- 4H-SiC (P63mc), W on Si's site, on the quasi-cubic site of Si, net spin 1 μB at charge +1 and 2 μB at charge 0: r2SCAN meta-GGA (remark: such values missed their lab check) luminescence band width at 0 K for capture of an electron by the defect with charge +1 0.36 eV, emission linewidth at 0 K for hole capture by the 0 charge state 0.37 eV
- MoCl4 + Al → MoCl3 + AlCl reaction with all species adsorbed on Mo(321): r2SCAN+rVV10//rev-vdW-DF2 (remark: the same calculation in rev-vdW-DF2 missed its lab check; the barrier may be too low, as DFT didn't follow the whole path; a reactant or product has no intact minimum) E_TS − E_IS, with the reactants adsorbed separately as the initial state 0.85 eV